bare Si0.5Ge0.5(100) in the p(2×2) buckled-dimer reconstruction, Cl atom (bonded to Al, and to Si of the surface) of intact adsorbed AlMe2Cl, adsorbed at an areal density of 0.82/nm² / r²SCAN+rVV10 (remark: one random arrangement of the alloy; at best metastable, as a reacted form is lower) / Cl–Al bond length: 2.45 angstrom / adsorbate–substrate bond distance d(Cl–Si): 2.23 angstrom / vertical distance above the highest heavy atom of the adsorbate-free surface: 1.4 angstrom